A Zn atom (bonded to 4 O; to 5 O without the defect; 2.26 Å from the defect) at an O vacancy (charge +2; the missing O was bonded to 4 Zn; nearest metals Zn at 1.9 Å, Zn at 1.9 Å, Zn at 2.1 Å, Zn at 2.3 Å and Zn at 3.4 Å) in amorphous oxide of In and Zn in the atomic ratio 1:5 was studied in r2SCAN (remark: not checked against measurements; a learned potential made the glass; includes a lasting rearrangement of the glass; without the cell's charged background, about 0.2 eV higher per unit of positive charge; with the core hole its sign may differ), where its ΔE_B(Zn 1s, initial state) with respect to the pristine-film Zn average equals 0.63 eV and its initial-state Zn 1s core-level binding energy shift relative to the same atom in the defect-free structure equals 0.73 eV.
A Zn atom (bonded to 4 O; 3.80 Å from the defect) at an O vacancy holding one H (charge -1; as H on metal; the missing O was bonded to 3 In; nearest metals In at 2.1 Å, In at 2.6 Å, In at 2.6 Å, Ga at 2.6 Å and Ga at 3.1 Å) in a-In–Ga–Zn–O with cation ratio In:Ga:Zn = 2:1:3 was studied in r2SCAN (remark: not checked against measurements; a learned potential made the glass; the structure isn't a minimum in HSE06; it may ionize in a larger cell; metals trap two of the electrons, and in HSE06 such forms are almost never as stable as charge +1; without the cell's charged background, about 0.2 eV higher per unit of positive charge; with the core hole its sign may differ), where its ΔE_B(Zn 1s, initial state) with respect to the pristine-film Zn average equals -0.03 eV and its initial-state Zn 1s core-level binding energy shift relative to the same atom in the defect-free structure equals -0.04 eV.
A Zn atom (bonded to 4 O; 3.94 Å from the defect) at an O vacancy with one H 2.8 Å away (charge -1; as H on metal; the missing O was bonded to 1 Ga and 2 Zn; the metals nearest to the vacant site are Zn at 1.5 Å, Ga at 1.6 Å, Zn at 1.9 Å, Zn at 3.2 Å and Zn at 3.5 Å) in amorphous oxide of Ga and Zn in the atomic ratio 1:5 was studied in r2SCAN (remark: not checked against measurements; a learned potential made the glass; metals trap two of the electrons, and in HSE06 such forms are almost never as stable as charge +1; without the cell's charged background, about 0.2 eV higher per unit of positive charge; with the core hole its sign may differ), where its ΔE_B(Zn 1s, initial state) with respect to the pristine-film Zn average equals -0.15 eV and its initial-state Zn 1s core-level binding energy shift relative to the same atom in the defect-free structure equals 0.16 eV.
Within r2SCAN, a Zn atom (bonded to 4 O; 3.82 Å from the defect) at an O vacancy (charge 0; the missing O was bonded to 3 Ga and 1 Zn; nearest metals Ga at 1.6 Å, Ga at 1.7 Å, Ga at 2.1 Å, Zn at 2.4 Å and Ga at 3.1 Å) in amorphous oxide of Ga and Zn in the atomic ratio 1:2 (remark: not checked against measurements; a learned potential made the glass; with the core hole its sign may differ) is found to have a ΔE_B(Zn 1s, initial state) with respect to the pristine-film Zn average of 0.35 eV and an initial-state Zn 1s core-level binding energy shift relative to the same atom in the defect-free structure of 0.00 eV.
Within r2SCAN, a Zn atom (bonded to 4 O; 3.49 Å from the defect) at an O vacancy holding one H (charge +1; as H on metal; the missing O was bonded to 2 Ga and 1 Zn; nearest metals Ga at 1.6 Å, Ga at 2.0 Å, Zn at 2.5 Å, Zn at 3.1 Å and Zn at 3.3 Å) in amorphous oxide of Ga and Zn in the atomic ratio 1:1 (remark: not checked against measurements; a learned potential made the glass; without the cell's charged background, about 0.2 eV higher per unit of positive charge; with the core hole its sign may differ) is found to have a ΔE_B(Zn 1s, initial state) with respect to the pristine-film Zn average of 0.34 eV and an initial-state Zn 1s core-level binding energy shift relative to the same atom in the defect-free structure of -0.11 eV.
Within r2SCAN, a Zn atom (bonded to 4 O; 3.92 Å from the defect) at interstitial H (charge -1; as a hydroxyl; nearest metals In at 2.5 Å, In at 2.7 Å, In at 2.8 Å, In at 2.8 Å and In at 3.1 Å) in amorphous oxide of In and Zn in the atomic ratio 1:1 (remark: not checked against measurements; a learned potential made the glass; it may ionize in a larger cell; metals trap two of the electrons, and in HSE06 such forms are almost never as stable as charge +1; without the cell's charged background, about 0.2 eV higher per unit of positive charge; with the core hole its sign may differ) is found to have a ΔE_B(Zn 1s, initial state) with respect to the pristine-film Zn average of -0.25 eV and an initial-state Zn 1s core-level binding energy shift relative to the same atom in the defect-free structure of -0.03 eV.
Within r2SCAN, a Zn atom (bonded to 4 O; 3.77 Å from the defect) at an O vacancy holding two H (charge +2; as one H on metal and a hydroxyl; the missing O was bonded to 4 Zn; nearest metals Zn at 1.9 Å, Zn at 1.9 Å, Zn at 2.1 Å, Zn at 3.2 Å and Zn at 3.4 Å) in amorphous oxide of In and Zn in the atomic ratio 1:3 (remark: not checked against measurements; a learned potential made the glass; without the cell's charged background, about 0.2 eV higher per unit of positive charge; with the core hole its sign may differ) is found to have a ΔE_B(Zn 1s, initial state) with respect to the pristine-film Zn average of -0.18 eV and an initial-state Zn 1s core-level binding energy shift relative to the same atom in the defect-free structure of 0.07 eV.
A Zn atom (bonded to 4 O; to 5 O without the defect; 2.20 Å from the defect) at an O vacancy with one H 2.9 Å away (charge -1; as H on metal; the missing O was bonded to 2 Ga and 1 Zn; the metals nearest to the vacant site are In at 2.1 Å, In at 2.1 Å, Zn at 2.2 Å, Zn at 3.3 Å and Ga at 3.4 Å) in a-In–Ga–Zn–O with cation ratio In:Ga:Zn = 2:1:2 was studied in r2SCAN (remark: not checked against measurements; a learned potential made the glass; it may ionize in a larger cell; metals trap two of the electrons, and in HSE06 such forms are almost never as stable as charge +1; includes a lasting rearrangement of the glass; without the cell's charged background, about 0.2 eV higher per unit of positive charge; with the core hole its sign may differ), where its ΔE_B(Zn 1s, initial state) with respect to the pristine-film Zn average equals 0.10 eV and its initial-state Zn 1s core-level binding energy shift relative to the same atom in the defect-free structure equals 0.64 eV.
Within r2SCAN, a Zn atom (bonded to 4 O; 2.09 Å from the defect) at an O vacancy (charge +2; the missing O was bonded to 2 Ga and 1 Zn; nearest metals Ga at 1.9 Å, Zn at 2.1 Å, Ga at 2.6 Å, Ga at 3.4 Å and Ga at 3.4 Å) in a-In–Ga–Zn–O with cation ratio In:Ga:Zn = 1:4:1 (remark: not checked against measurements; a learned potential made the glass; includes a lasting rearrangement of the glass; without the cell's charged background, about 0.2 eV higher per unit of positive charge; with the core hole its sign may differ) is found to have a ΔE_B(Zn 1s, initial state) with respect to the pristine-film Zn average of 0.22 eV and an initial-state Zn 1s core-level binding energy shift relative to the same atom in the defect-free structure of 0.34 eV.
A Zn atom (bonded to 5 O; 3.91 Å from the defect) at two interstitial H from a split H2 (charge 0; as one H on metal and a hydroxyl; the metals nearest to either H are Zn at 1.7 Å, Zn at 2.0 Å, In at 2.5 Å, In at 2.6 Å and In at 2.6 Å) in a-In–Ga–Zn–O with cation ratio In:Ga:Zn = 5:1:3 was studied in r2SCAN (remark: not checked against measurements; a learned potential made the glass; with the core hole its sign may differ), where its ΔE_B(Zn 1s, initial state) with respect to the pristine-film Zn average equals 0.00 eV and its initial-state Zn 1s core-level binding energy shift relative to the same atom in the defect-free structure equals -0.01 eV.
A Zn atom (bonded to 4 O; 3.93 Å from the defect) at interstitial H (charge -1; as a hydroxyl; nearest metals Zn at 2.6 Å, Zn at 2.7 Å, Zn at 2.9 Å, Ga at 3.0 Å and In at 3.2 Å) in a-In–Ga–Zn–O with cation ratio In:Ga:Zn = 1:3:6 was studied in r2SCAN (remark: not checked against measurements; a learned potential made the glass; it may ionize in a larger cell; metals trap two of the electrons, and in HSE06 such forms are almost never as stable as charge +1; without the cell's charged background, about 0.2 eV higher per unit of positive charge; with the core hole its sign may differ), where its ΔE_B(Zn 1s, initial state) with respect to the pristine-film Zn average equals -0.02 eV and its initial-state Zn 1s core-level binding energy shift relative to the same atom in the defect-free structure equals 0.05 eV.
A Zn atom (bonded to 4 O; 2.94 Å from the defect) at an O vacancy with one H 4.2 Å away (charge -1; as H on metal; the missing O was bonded to 4 Zn; the metals nearest to the vacant site are Zn at 1.5 Å, Zn at 1.7 Å, In at 2.1 Å, Zn at 2.7 Å and Zn at 3.3 Å) in a-In–Ga–Zn–O with cation ratio In:Ga:Zn = 1:1:4 was studied in r2SCAN (remark: not checked against measurements; a learned potential made the glass; it may ionize in a larger cell; metals trap two of the electrons, and in HSE06 such forms are almost never as stable as charge +1; without the cell's charged background, about 0.2 eV higher per unit of positive charge; with the core hole its sign may differ), where its ΔE_B(Zn 1s, initial state) with respect to the pristine-film Zn average equals -0.09 eV and its initial-state Zn 1s core-level binding energy shift relative to the same atom in the defect-free structure equals 0.12 eV.
A Zn atom (bonded to 4 O; 3.56 Å from the defect) at interstitial H (charge +1; as a hydroxyl; nearest metals Ga at 2.4 Å, In at 2.5 Å, Ga at 2.5 Å, Ga at 2.8 Å and Ga at 3.0 Å) in amorphous In-Ga-Zn oxide (In:Ga:Zn = 2:3:1) was studied in r2SCAN (remark: not checked against measurements; a learned potential made the glass; includes a lasting rearrangement of the glass; without the cell's charged background, about 0.2 eV higher per unit of positive charge; with the core hole its sign may differ), where its ΔE_B(Zn 1s, initial state) with respect to the pristine-film Zn average equals -0.24 eV and its initial-state Zn 1s core-level binding energy shift relative to the same atom in the defect-free structure equals 0.15 eV.
Within r2SCAN, a Zn atom (bonded to 3 O and 1 H; to 4 O without the defect; 1.74 Å from the defect) at an O vacancy holding two H (charge +2; as one H on metal and a hydroxyl; the missing O was bonded to 1 In and 2 Zn; nearest metals Zn at 1.9 Å, Zn at 2.0 Å, In at 2.2 Å, Zn at 2.7 Å and Zn at 3.1 Å) in amorphous In-Ga-Zn oxide (In:Ga:Zn = 5:1:6) (remark: not checked against measurements; a learned potential made the glass; without the cell's charged background, about 0.2 eV higher per unit of positive charge; with the core hole its sign may differ) is found to have a ΔE_B(Zn 1s, initial state) with respect to the pristine-film Zn average of 0.66 eV and an initial-state Zn 1s core-level binding energy shift relative to the same atom in the defect-free structure of 0.57 eV.
Within r2SCAN, a Zn atom (bonded to 4 O; 3.34 Å from the defect) at an O vacancy holding one H (charge -1; as H on metal; the missing O was bonded to 1 Ga and 2 Zn; nearest metals Zn at 1.2 Å, Zn at 1.8 Å, Ga at 1.9 Å, Zn at 3.3 Å and Ga at 3.8 Å) in underdense amorphous InGaZnO4 of density 5.53 g/cm³ (remark: not checked against measurements; a learned potential made the glass; it may ionize in a larger cell; metals trap two of the electrons, and in HSE06 such forms are almost never as stable as charge +1; without the cell's charged background, about 0.2 eV higher per unit of positive charge; with the core hole its sign may differ) is found to have a ΔE_B(Zn 1s, initial state) with respect to the pristine-film Zn average of -0.19 eV and an initial-state Zn 1s core-level binding energy shift relative to the same atom in the defect-free structure of 0.21 eV.
Within r2SCAN, a Zn atom (bonded to 4 O; 3.89 Å from the defect) at an O vacancy holding one H (charge -1; as H on metal; the missing O was bonded to 2 Ga and 1 Zn; nearest metals Ga at 1.4 Å, Ga at 1.8 Å, Zn at 2.8 Å, Ga at 3.2 Å and Ga at 3.3 Å) in amorphous oxide of Ga and Zn in the atomic ratio 5:1 (remark: not checked against measurements; a learned potential made the glass; metals trap two of the electrons; without the cell's charged background, about 0.2 eV higher per unit of positive charge; with the core hole its sign may differ) is found to have a ΔE_B(Zn 1s, initial state) with respect to the pristine-film Zn average of 0.28 eV and an initial-state Zn 1s core-level binding energy shift relative to the same atom in the defect-free structure of 0.18 eV.
A Zn atom (neighbours O at 2.01, 2.06, 2.13 and 2.21 Å; H at 1.64 Å; nearest metal Ga at 2.86 Å; 1.64 Å from the defect) at an O vacancy with one H 2.9 Å away (charge -1; as H on metal; the missing O was bonded to 2 In, 1 Ga and 1 Zn; the metals nearest to the vacant site are Ga at 1.4 Å, In at 2.0 Å, In at 2.2 Å, Zn at 2.4 Å and Ga at 3.2 Å) in a-In–Ga–Zn–O with cation ratio In:Ga:Zn = 3:1:1 was studied in r2SCAN (remark: not checked against measurements; a learned potential made the glass; the structure isn't a minimum in HSE06; it may ionize in a larger cell; metals trap two of the electrons, and in HSE06 such forms are almost never as stable as charge +1; without the cell's charged background, about 0.2 eV higher per unit of positive charge; with the core hole its sign may differ), where its ΔE_B(Zn 1s, initial state) with respect to the pristine-film Zn average equals 0.46 eV and its initial-state Zn 1s core-level binding energy shift relative to the same atom in the defect-free structure equals 0.18 eV.
A Zn atom (bonded to 6 O; to 5 O without the defect; 3.84 Å from the defect) at an O vacancy (charge +2; the missing O was bonded to 2 Ga and 1 Zn; nearest metals Ga at 1.9 Å, Zn at 2.1 Å, Ga at 2.6 Å, Ga at 3.2 Å and Zn at 3.3 Å) in amorphous In-Ga-Zn oxide (In:Ga:Zn = 1:3:2) was studied in r2SCAN (remark: not checked against measurements; a learned potential made the glass; without the cell's charged background, about 0.2 eV higher per unit of positive charge; with the core hole its sign may differ), where its ΔE_B(Zn 1s, initial state) with respect to the pristine-film Zn average equals 0.03 eV and its initial-state Zn 1s core-level binding energy shift relative to the same atom in the defect-free structure equals 0.09 eV.
Within r2SCAN, a Zn atom (bonded to 4 O; 3.27 Å from the defect) at an O vacancy (charge 0; the missing O was bonded to 2 Ga and 1 Zn; nearest metals Ga at 1.5 Å, Ga at 1.6 Å, Zn at 3.3 Å, Ga at 3.3 Å and Ga at 3.5 Å) in amorphous oxide of Ga and Zn in the atomic ratio 2:1 (remark: not checked against measurements; a learned potential made the glass; with the core hole its sign may differ) is found to have a ΔE_B(Zn 1s, initial state) with respect to the pristine-film Zn average of -0.46 eV and an initial-state Zn 1s core-level binding energy shift relative to the same atom in the defect-free structure of 0.41 eV.
A Zn atom (neighbours O at 1.94, 1.97, 2.02 and 2.08 Å; nearest metal In at 3.00 Å; 2.35 Å from the defect) at an O vacancy (charge +2; the missing O was bonded to 1 Ga and 3 Zn; nearest metals Zn at 2.4 Å, Zn at 2.5 Å, Zn at 2.6 Å, Ga at 2.7 Å and In at 3.1 Å) in a-In–Ga–Zn–O with cation ratio In:Ga:Zn = 3:2:1 was studied in r2SCAN (remark: not checked against measurements; a learned potential made the glass; without the cell's charged background, about 0.2 eV higher per unit of positive charge; with the core hole its sign may differ), where its ΔE_B(Zn 1s, initial state) with respect to the pristine-film Zn average equals 0.33 eV and its initial-state Zn 1s core-level binding energy shift relative to the same atom in the defect-free structure equals 0.82 eV.
A Zn atom (bonded to 4 O; 2.41 Å from the defect) at interstitial H (charge +1; as a hydroxyl; nearest metals Zn at 2.4 Å, In at 2.5 Å, In at 2.6 Å, In at 2.7 Å and Zn at 2.8 Å) in amorphous In-Zn oxide (In:Zn = 2:1) was studied in r2SCAN (remark: not checked against measurements; a learned potential made the glass; without the cell's charged background, about 0.2 eV higher per unit of positive charge; with the core hole its sign may differ), where its ΔE_B(Zn 1s, initial state) with respect to the pristine-film Zn average equals -0.09 eV and its initial-state Zn 1s core-level binding energy shift relative to the same atom in the defect-free structure equals 0.13 eV.
Within r2SCAN, a Zn atom (bonded to 4 O; 3.97 Å from the defect) at interstitial H (charge +1; as a hydroxyl; nearest metals Ga at 2.5 Å, Zn at 2.6 Å, Ga at 2.7 Å, In at 2.7 Å and In at 2.8 Å) in amorphous In-Ga-Zn oxide (In:Ga:Zn = 1:1:2) (remark: not checked against measurements; a learned potential made the glass; includes a lasting rearrangement of the glass; without the cell's charged background, about 0.2 eV higher per unit of positive charge; with the core hole its sign may differ) is found to have a ΔE_B(Zn 1s, initial state) with respect to the pristine-film Zn average of -0.16 eV and an initial-state Zn 1s core-level binding energy shift relative to the same atom in the defect-free structure of 0.11 eV.
A Zn atom (bonded to 4 O; 2.26 Å from the defect) at interstitial H (charge -1; as a hydroxyl; nearest metals Ga at 2.2 Å, Zn at 2.3 Å, In at 2.4 Å, In at 3.0 Å and In at 3.0 Å) in amorphous In-Ga-Zn oxide (In:Ga:Zn = 2:1:1) was studied in r2SCAN (remark: not checked against measurements; a learned potential made the glass; it may ionize in a larger cell; metals trap two of the electrons, and in HSE06 such forms are almost never as stable as charge +1; without the cell's charged background, about 0.2 eV higher per unit of positive charge; with the core hole its sign may differ), where its ΔE_B(Zn 1s, initial state) with respect to the pristine-film Zn average equals 0.04 eV and its initial-state Zn 1s core-level binding energy shift relative to the same atom in the defect-free structure equals 0.33 eV.
A Zn atom (bonded to 4 O; 3.19 Å from the defect) at an O vacancy (charge 0; the missing O was bonded to 2 In and 2 Zn; nearest metals Zn at 1.5 Å, Zn at 1.6 Å, In at 2.3 Å, In at 2.6 Å and Zn at 2.9 Å) in amorphous oxide of In and Zn in the atomic ratio 1:2 was studied in r2SCAN (remark: not checked against measurements; a learned potential made the glass; with the core hole its sign may differ), where its ΔE_B(Zn 1s, initial state) with respect to the pristine-film Zn average equals 0.18 eV and its initial-state Zn 1s core-level binding energy shift relative to the same atom in the defect-free structure equals 0.01 eV.